Relaxed structures from a DFT study of an N vacancy near the interface of pseudomorphic Al0.5Ga0.5N on GaN(0001)

They can include metastable forms and reference structures, such as a clean host or a free molecule. Learned potentials proposed many of the starting structures, and made any amorphous part.

A periodic cell (Al80Ga240N319, charge +3), relaxed in HSE06:
639
Lattice="12.7344 11.0283 0 -12.7344 11.0283 0 0 0 25.6158" pbc="T T T"
N 0.001 1.838 0.727
N -4.778 4.595 0.681
N -1.592 4.596 0.728
N 1.589 4.595 0.691
N 4.777 4.598 0.735
N -6.37 7.351 0.68
N -3.184 7.354 0.727
N -0.002 7.351 0.691
N 3.185 7.354 0.741
N 6.364 7.35 0.69
N -11.141 10.11 0.725
N -7.962 10.108 0.681
N -4.775 10.111 0.726
N -1.596 10.109 0.683
N 1.594 10.111 0.736
N 4.771 10.109 0.69
N 7.962 10.112 0.727
N 11.141 10.108 0.681
N -9.553 12.864 0.683
N -6.366 12.866 0.727
N -3.187 12.866 0.682
N 0 12.869 0.727
N 3.181 12.867 0.682
N 6.369 12.869 0.727
N 9.549 12.866 0.682
N -4.777 15.622 0.683
N -1.59 15.625 0.726
N 1.589 15.623 0.68
N 4.777 15.626 0.725
N -3.181 18.382 0.726
N -0.002 18.38 0.68
N 3.185 18.382 0.724
Ga -3.191 3.673 1.329
Ga 0 3.676 1.341
Ga 3.178 3.668 1.327
Ga -4.783 6.431 1.329
Ga -1.593 6.435 1.341
Ga 1.585 6.43 1.335
Ga 4.781 6.436 1.349
Ga -9.547 9.192 1.342
Ga -6.374 9.187 1.328
Ga -3.182 9.194 1.342
Ga -0.01 9.19 1.327
Ga 3.188 9.195 1.349
Ga 6.365 9.19 1.327
Ga 9.557 9.194 1.342
Ga -11.139 11.947 1.342
Ga -7.964 11.942 1.329
Ga -4.771 11.949 1.342
Ga -1.598 11.947 1.329
Ga 11.137 11.943 1.329
Ga 1.596 11.956 1.341
Ga 4.77 11.951 1.327
Ga 7.964 11.952 1.342
Ga -6.359 14.704 1.341
Ga -3.187 14.701 1.329
Ga 0.005 14.71 1.342
Ga 3.178 14.706 1.329
Ga 6.371 14.71 1.342
Ga -4.776 17.457 1.327
Ga -1.585 17.465 1.342
Ga 1.587 17.46 1.328
Ga 4.779 17.466 1.342
Ga -0.005 20.215 1.328
N -3.188 3.675 3.294
N -0.003 3.674 3.302
N 3.181 3.67 3.295
N -4.78 6.433 3.293
N -1.595 6.433 3.302
N 1.59 6.433 3.316
N 4.776 6.435 3.324
N -9.55 9.191 3.3
N -6.37 9.189 3.293
N -3.184 9.191 3.302
N -0.007 9.192 3.295
N 3.185 9.191 3.324
N 6.369 9.192 3.295
N 9.553 9.192 3.302
N -11.142 11.947 3.302
N -7.961 11.945 3.294
N -4.773 11.947 3.302
N -1.594 11.948 3.295
N 11.139 11.945 3.294
N 1.592 11.954 3.302
N 4.773 11.952 3.294
N 7.96 11.95 3.303
N -6.362 14.702 3.302
N -3.185 14.704 3.294
N 0.001 14.708 3.301
N 3.181 14.706 3.293
N 6.368 14.708 3.301
N -4.773 17.459 3.294
N -1.589 17.463 3.301
N 1.59 17.461 3.292
N 4.776 17.463 3.3
N -0.002 20.217 3.293
Ga -0.003 1.832 3.921
Ga -4.776 4.598 3.925
Ga -1.598 4.593 3.92
Ga 1.589 4.581 3.913
Ga 4.777 4.58 3.909
Ga -6.37 7.353 3.925
Ga -3.192 7.353 3.92
Ga -0.014 7.358 3.913
Ga 3.182 7.352 3.923
Ga 6.382 7.358 3.912
Ga -11.144 10.105 3.922
Ga -7.959 10.106 3.925
Ga -4.78 10.108 3.921
Ga -1.599 10.114 3.924
Ga 1.579 10.12 3.909
Ga 4.787 10.121 3.912
Ga 7.965 10.113 3.92
Ga 11.146 10.109 3.925
Ga -9.55 12.858 3.924
Ga -6.367 12.86 3.921
Ga -3.184 12.868 3.925
Ga -0.005 12.872 3.921
Ga 3.184 12.874 3.924
Ga 6.369 12.872 3.921
Ga 9.552 12.868 3.925
Ga -4.771 15.622 3.924
Ga -1.592 15.625 3.921
Ga 1.592 15.627 3.925
Ga 4.773 15.626 3.922
Ga -3.179 18.381 3.92
Ga 0.003 18.381 3.925
Ga 3.182 18.38 3.922
N -0.002 1.832 5.888
N -4.775 4.597 5.888
N -1.594 4.594 5.889
N 1.587 4.577 5.885
N 4.778 4.576 5.883
N -6.37 7.353 5.888
N -3.19 7.354 5.887
N -0.019 7.359 5.885
N 6.386 7.359 5.884
N -11.143 10.107 5.886
N -7.96 10.107 5.888
N -4.778 10.108 5.886
N -1.596 10.112 5.89
N 1.576 10.123 5.883
N 4.79 10.124 5.885
N 7.962 10.112 5.888
N 11.144 10.108 5.888
N -9.551 12.862 5.889
N -6.368 12.86 5.887
N -3.186 12.867 5.889
N -0.006 12.872 5.888
N 3.183 12.87 5.891
N 6.371 12.872 5.888
N 9.552 12.867 5.889
N -4.775 15.623 5.89
N -1.594 15.625 5.886
N 1.591 15.625 5.888
N 4.774 15.625 5.887
N -3.179 18.382 5.887
N 0.002 18.381 5.887
N 3.182 18.38 5.886
N 3.183 7.353 5.957
Ga 1.538 6.403 6.446
Ga 4.828 6.403 6.444
Ga 3.183 9.253 6.444
Ga -3.189 3.675 6.514
Ga -0.015 3.66 6.51
Ga 3.183 3.661 6.507
Ga -4.784 6.434 6.513
Ga -1.613 6.429 6.51
Ga -9.552 9.187 6.515
Ga -6.37 9.189 6.515
Ga -3.191 9.191 6.512
Ga -0.013 9.198 6.506
Ga 6.38 9.198 6.506
Ga 9.556 9.192 6.512
Ga -11.144 11.939 6.513
Ga -7.959 11.939 6.513
Ga -4.774 11.942 6.513
Ga 11.14 11.942 6.513
Ga -1.596 11.952 6.513
Ga 1.585 11.969 6.51
Ga 4.781 11.969 6.51
Ga 7.962 11.952 6.513
Ga -6.355 14.688 6.51
Ga -3.179 14.703 6.514
Ga -0.002 14.712 6.513
Ga 3.183 14.713 6.514
Ga 6.366 14.712 6.513
Ga -4.755 17.458 6.51
Ga -1.585 17.462 6.513
Ga 1.593 17.464 6.515
Ga 4.772 17.463 6.515
Ga 0.002 20.217 6.515
N -3.185 3.677 8.479
N -0.003 3.673 8.482
N 3.183 3.676 8.48
N -4.779 6.434 8.476
N -1.596 6.432 8.482
N 1.568 6.421 8.472
N 4.799 6.42 8.474
N -9.552 9.189 8.479
N -6.368 9.19 8.477
N -3.184 9.191 8.479
N -0.001 9.191 8.48
N 3.183 9.219 8.474
N 6.367 9.191 8.479
N 9.549 9.191 8.479
N -11.143 11.946 8.48
N -7.961 11.946 8.477
N -4.775 11.945 8.478
N -1.593 11.948 8.478
N 7.959 11.948 8.48
N 11.14 11.946 8.476
N 1.59 11.952 8.482
N 4.776 11.953 8.479
N -6.366 14.701 8.481
N -3.183 14.704 8.478
N -0.002 14.708 8.478
N 3.183 14.706 8.478
N 6.366 14.708 8.479
N -4.772 17.461 8.479
N -1.59 17.462 8.478
N 1.592 17.462 8.476
N 4.773 17.462 8.479
N 0 20.219 8.477
Ga 3.184 7.353 8.576
Ga -0.004 1.824 9.101
Ga -4.777 4.599 9.105
Ga -1.601 4.59 9.105
Ga 1.588 4.572 9.085
Ga 4.777 4.569 9.086
Ga -6.372 7.353 9.106
Ga -3.199 7.355 9.101
Ga -0.022 7.362 9.085
Ga 6.392 7.363 9.084
Ga -11.143 10.102 9.11
Ga -7.961 10.104 9.107
Ga -4.782 10.106 9.108
Ga -1.604 10.117 9.106
Ga 1.57 10.126 9.087
Ga 4.796 10.127 9.084
Ga 7.969 10.116 9.108
Ga 11.147 10.108 9.105
Ga -9.551 12.852 9.106
Ga -6.367 12.852 9.101
Ga -3.186 12.867 9.105
Ga -0.011 12.877 9.101
Ga 3.184 12.878 9.102
Ga 6.374 12.877 9.101
Ga 9.554 12.867 9.106
Ga -4.768 15.62 9.102
Ga -1.592 15.626 9.108
Ga 1.592 15.629 9.107
Ga 4.773 15.628 9.109
Ga -3.172 18.383 9.1
Ga 0.005 18.382 9.106
Ga 3.182 18.379 9.11
N -0.002 1.818 11.066
N -4.769 4.602 11.066
N -1.59 4.596 11.075
N 1.6 4.583 11.058
N 4.765 4.577 11.062
N -6.371 7.354 11.066
N -3.203 7.36 11.066
N -0.008 7.367 11.058
N 6.381 7.368 11.056
N -11.144 10.105 11.072
N -7.96 10.108 11.067
N -4.781 10.105 11.071
N -1.589 10.11 11.069
N 1.57 10.113 11.062
N 4.795 10.116 11.056
N 7.954 10.107 11.074
N 11.145 10.108 11.066
N -6.372 12.846 11.066
N -9.55 12.871 11.069
N -3.188 12.867 11.067
N -0.022 12.876 11.066
N 3.185 12.864 11.069
N 6.381 12.876 11.066
N 9.557 12.868 11.067
N -4.779 15.627 11.069
N -1.601 15.627 11.072
N 1.591 15.623 11.067
N 4.773 15.621 11.073
N -3.171 18.388 11.066
N 0.006 18.382 11.066
N 3.18 18.377 11.072
Ga -0.041 3.616 11.707
Ga 3.18 3.647 11.738
Ga -3.197 3.67 11.715
Ga -4.796 6.434 11.714
Ga -1.665 6.427 11.707
Ga -9.55 9.185 11.702
Ga -6.375 9.186 11.713
Ga -3.193 9.197 11.705
Ga -0.027 9.203 11.738
Ga 6.387 9.203 11.738
Ga 9.561 9.197 11.704
Ga -11.139 11.933 11.705
Ga -7.966 11.93 11.716
Ga -4.77 11.935 11.703
Ga 11.135 11.933 11.714
Ga -1.606 11.951 11.716
Ga 1.561 12.019 11.706
Ga 4.804 12.016 11.718
Ga 7.971 11.953 11.704
Ga -6.324 14.644 11.706
Ga -3.177 14.698 11.715
Ga -0.005 14.722 11.702
Ga 3.18 14.719 11.714
Ga 6.373 14.722 11.703
Ga -4.704 17.453 11.718
Ga -1.574 17.465 11.703
Ga 1.592 17.462 11.713
Ga 4.772 17.464 11.702
Ga 0.001 20.215 11.713
Ga 1.23 6.225 11.848
Ga 5.132 6.229 11.83
Ga 3.184 9.604 11.829
N -3.212 3.661 13.678
N 0.033 3.696 13.652
N 3.152 3.658 13.688
N -4.806 6.416 13.678
N 1.551 6.411 13.69
N 4.809 6.449 13.659
N -1.559 6.453 13.651
N -9.521 9.207 13.655
N -6.398 9.172 13.678
N -3.154 9.208 13.656
N -0.033 9.174 13.688
N 3.213 9.214 13.659
N 6.337 9.174 13.687
N 9.58 9.208 13.655
N -7.99 11.93 13.679
N -1.624 11.931 13.679
N 4.745 11.925 13.675
N 11.112 11.93 13.678
N -11.113 11.965 13.656
N -4.747 11.966 13.654
N 1.621 11.961 13.651
N 7.99 11.966 13.655
N -6.342 14.725 13.651
N -3.218 14.689 13.678
N 0.028 14.722 13.654
N 3.152 14.684 13.678
N 6.398 14.722 13.654
N -4.811 17.447 13.675
N 1.56 17.443 13.678
N -1.563 17.479 13.654
N 4.805 17.478 13.655
N -0.031 20.201 13.678
Ga 0 1.827 14.288
Al -4.778 4.596 14.268
Ga -1.597 4.593 14.289
Al 1.589 4.555 14.305
Ga 4.775 4.555 14.32
Al -6.373 7.352 14.267
Ga -3.195 7.358 14.288
Al -0.037 7.372 14.305
Ga 3.184 7.354 14.28
Al 6.395 7.372 14.301
Ga -11.14 10.104 14.281
Al -7.962 10.103 14.267
Ga -4.78 10.109 14.283
Al -1.611 10.118 14.275
Ga 1.556 10.131 14.32
Al 4.805 10.126 14.301
Ga 7.978 10.121 14.29
Al 11.146 10.107 14.268
Al -9.553 12.847 14.275
Ga -6.365 12.855 14.287
Al -3.189 12.867 14.269
Ga -0.008 12.878 14.287
Al 3.181 12.873 14.272
Ga 6.378 12.877 14.287
Al 9.552 12.867 14.269
Al -4.773 15.62 14.272
Ga -1.59 15.627 14.282
Al 1.59 15.625 14.267
Ga 4.777 15.628 14.281
Ga -3.169 18.386 14.287
Al 0.001 18.38 14.266
Ga 3.185 18.381 14.28
N 0.028 1.857 16.236
N -4.808 4.576 16.159
N -1.562 4.613 16.235
N 1.559 4.577 16.174
N 4.802 4.613 16.246
N -6.4 7.333 16.158
N -0.033 7.335 16.174
N 6.332 7.334 16.17
N -3.154 7.368 16.235
N 3.211 7.369 16.212
N -11.115 10.127 16.234
N -7.992 10.092 16.159
N -4.747 10.126 16.234
N -1.624 10.09 16.163
N 1.619 10.124 16.246
N 4.741 10.089 16.17
N 7.986 10.126 16.237
N 11.108 10.091 16.159
N -9.584 12.85 16.163
N -3.217 12.848 16.159
N 3.15 12.844 16.159
N 9.517 12.848 16.159
N -6.34 12.886 16.235
N 0.029 12.881 16.235
N 6.394 12.881 16.235
N -4.812 15.606 16.159
N -1.565 15.64 16.233
N 1.558 15.603 16.158
N 4.803 15.639 16.233
N -3.158 18.397 16.235
N -0.034 18.361 16.158
N 3.211 18.397 16.233
Ga -3.197 3.67 16.813
Al -0.002 3.675 16.818
Ga 3.172 3.661 16.831
Ga -4.789 6.427 16.812
Al -1.595 6.433 16.818
Ga 1.579 6.427 16.827
Al 4.782 6.437 16.819
Al -9.547 9.192 16.804
Ga -6.379 9.184 16.81
Al -3.183 9.194 16.81
Ga -0.02 9.19 16.831
Al 3.189 9.196 16.819
Ga 6.363 9.189 16.828
Al 9.558 9.194 16.81
Al -11.139 11.947 16.809
Ga -7.968 11.937 16.815
Al -4.77 11.949 16.808
Ga -1.604 11.945 16.815
Ga 11.131 11.94 16.813
Al 1.596 11.959 16.817
Ga 4.765 11.951 16.821
Al 7.965 11.953 16.81
Al -6.356 14.704 16.817
Ga -3.192 14.698 16.813
Al 0.005 14.71 16.806
Ga 3.173 14.703 16.811
Al 6.371 14.71 16.806
Ga -4.779 17.452 16.822
Al -1.585 17.464 16.806
Ga 1.582 17.457 16.808
Al 4.779 17.465 16.804
Ga -0.009 20.212 16.81
N 0.033 3.697 18.702
N -1.558 6.453 18.702
N 4.805 6.455 18.7
N -9.518 9.21 18.694
N -3.15 9.21 18.698
N 3.216 9.206 18.7
N 9.583 9.21 18.697
N -11.109 11.968 18.697
N -4.743 11.968 18.696
N 1.625 11.966 18.701
N 7.992 11.967 18.698
N -6.335 14.726 18.701
N 0.032 14.723 18.695
N 6.401 14.723 18.695
N -1.56 17.481 18.695
N 4.809 17.481 18.694
N -3.215 3.658 18.765
N 3.151 3.659 18.774
N -4.807 6.415 18.764
N 1.562 6.417 18.769
N -6.4 9.172 18.763
N -0.032 9.172 18.774
N 6.334 9.172 18.772
N -7.992 11.93 18.766
N -1.624 11.929 18.766
N 4.742 11.928 18.769
N 11.11 11.93 18.765
N -3.218 14.687 18.764
N 3.151 14.685 18.763
N -4.81 17.444 18.769
N 1.559 17.443 18.762
N -0.033 20.201 18.763
Ga 0.007 1.841 19.344
Al -4.783 4.592 19.339
Ga -1.587 4.599 19.347
Al 1.584 4.591 19.348
Al -6.375 7.349 19.337
Al -0.009 7.349 19.348
Al 6.361 7.349 19.347
Ga -3.179 7.358 19.344
Ga -11.135 10.113 19.339
Al -7.966 10.104 19.338
Ga -4.77 10.114 19.34
Al -1.602 10.108 19.345
Al 4.769 10.107 19.347
Ga 7.97 10.116 19.346
Al 11.137 10.106 19.339
Al -9.558 12.86 19.344
Ga -6.36 12.869 19.344
Al -3.192 12.864 19.34
Ga 0.006 12.873 19.344
Al 3.177 12.865 19.343
Ga 6.376 12.873 19.344
Al 9.545 12.863 19.34
Al -4.781 15.62 19.344
Ga -1.584 15.629 19.34
Al 1.585 15.621 19.337
Ga 4.783 15.629 19.339
Ga -3.174 18.386 19.343
Al -0.006 18.377 19.337
Ga 3.191 18.385 19.337
Ga 4.784 4.6 19.35
Ga 3.191 7.357 19.356
Ga 1.599 10.116 19.35
N -4.811 4.575 21.227
N 1.556 4.577 21.234
N -6.403 7.332 21.226
N -0.034 7.332 21.234
N 6.33 7.332 21.233
N -7.995 10.09 21.227
N -1.627 10.089 21.232
N 4.738 10.088 21.233
N 11.106 10.089 21.227
N -9.586 12.847 21.232
N -3.219 12.847 21.228
N 3.148 12.846 21.231
N 9.515 12.846 21.228
N -4.811 15.604 21.232
N 1.556 15.603 21.226
N -0.036 18.36 21.226
N 0.029 1.856 21.299
N -1.562 4.613 21.301
N 4.805 4.614 21.303
N -3.154 7.37 21.299
N 3.213 7.37 21.306
N -11.113 10.127 21.296
N -4.746 10.127 21.297
N 1.622 10.126 21.303
N 7.988 10.127 21.3
N -6.338 12.885 21.299
N 0.03 12.884 21.299
N 6.396 12.884 21.299
N -1.562 15.641 21.296
N 4.805 15.641 21.295
N -3.155 18.398 21.299
N 3.213 18.398 21.294
Ga -3.196 3.67 21.869
Al 0.004 3.679 21.873
Ga 3.172 3.67 21.874
Ga -4.788 6.427 21.867
Al -1.588 6.437 21.873
Ga 1.58 6.427 21.878
Al 4.78 6.436 21.878
Al -9.546 9.193 21.867
Ga -6.379 9.184 21.866
Al -3.18 9.194 21.87
Ga -0.012 9.185 21.874
Al 3.188 9.194 21.878
Ga 6.357 9.185 21.873
Al 9.556 9.194 21.87
Al -11.138 11.949 21.87
Ga -7.97 11.94 21.869
Ga -1.603 11.943 21.869
Ga 4.764 11.943 21.871
Ga 11.131 11.941 21.868
Al -4.771 11.95 21.869
Al 1.596 11.952 21.872
Al 7.964 11.951 21.87
Al -6.362 14.707 21.873
Ga -3.193 14.699 21.869
Al 0.005 14.709 21.868
Ga 3.173 14.701 21.867
Al 6.371 14.709 21.868
Ga -4.785 17.456 21.871
Al -1.586 17.465 21.868
Ga 1.581 17.456 21.865
Al 4.779 17.465 21.866
Ga -0.011 20.212 21.866
N -3.218 3.657 23.825
N 0.035 3.697 23.767
N 3.149 3.658 23.831
N -4.81 6.414 23.824
N 1.558 6.415 23.834
N -1.557 6.454 23.766
N 4.809 6.454 23.771
N -9.516 9.211 23.76
N -6.402 9.171 23.823
N -3.149 9.211 23.763
N -0.034 9.171 23.831
N 3.218 9.21 23.771
N 6.332 9.171 23.83
N 9.585 9.211 23.763
N -7.993 11.928 23.825
N -1.626 11.929 23.826
N 4.741 11.928 23.828
N 11.108 11.928 23.825
N -11.108 11.968 23.763
N -4.741 11.968 23.762
N 1.626 11.967 23.766
N 7.993 11.968 23.763
N -6.333 14.725 23.766
N -3.218 14.685 23.825
N 0.035 14.725 23.762
N 3.149 14.686 23.823
N 6.401 14.725 23.762
N -4.81 17.443 23.828
N 1.557 17.442 23.822
N -1.557 17.482 23.761
N 4.81 17.482 23.76
N -0.034 20.199 23.823
Ga 0.005 1.84 24.389
Al -4.78 4.594 24.398
Ga -1.588 4.598 24.39
Al 1.587 4.593 24.404
Ga 4.781 4.598 24.394
Al -6.372 7.35 24.396
Ga -3.181 7.356 24.389
Al -0.005 7.35 24.404
Ga 3.188 7.356 24.398
Al 6.364 7.35 24.403
Ga -11.137 10.111 24.388
Al -7.964 10.106 24.397
Ga -4.772 10.113 24.389
Al -1.598 10.109 24.399
Ga 1.596 10.114 24.395
Al 4.771 10.109 24.403
Ga 7.966 10.114 24.39
Al 11.139 10.107 24.397
Al -9.555 12.862 24.398
Ga -6.362 12.868 24.389
Al -3.188 12.865 24.398
Ga 0.004 12.872 24.389
Al 3.179 12.867 24.398
Ga 6.373 12.871 24.389
Al 9.547 12.865 24.398
Al -4.778 15.621 24.398
Ga -1.586 15.627 24.388
Al 1.588 15.623 24.396
Ga 4.78 15.628 24.388
Ga -3.177 18.384 24.389
Al -0.003 18.379 24.396
Ga 3.188 18.384 24.387
